Computed values

crystal & space group & system & functional & remark & result \\
\hline
VPd & - & (001) film, about 12 Å thick, with Ni for the outermost Pd & DFT (PBEsol) & - & mean distance to the nearest neighbour 2.497 Å; height between the outermost atoms 9.649 Å; distance from a replaced site to the nearest atom of the rest of the film 2.429 Å \\
orthorhombic ordered Cd$_{0.5}$Zn$_{0.5}$O & Pna2$_1$, orthorhombic & (100) surface, 8.8 Å film & optPBE-vdW & doubtful: it includes the strain energy of another functional's geometry & surface energy 0.98 J/m2 \\